AgLi2Sb in Fm-3m / r²SCAN+D3(BJ) (remark: doubtful: the cell's symmetry or starting geometry may have kept it from a lower structure) / D(E) averaged from about 0.4 eV below to about 0.4 eV above E_F 0.209 states/eV per atom
TaSe2 (tantalum diselenide), freestanding sheet, two stacked monolayers, same orientation, selenium over hollow sites / PBE+D3(BJ) / D(E) averaged from about 0.2 eV below to about 0.2 eV above E_F 0.787 states/eV per atom / interlayer binding energy E_b of the two sheets 0.555 J/m²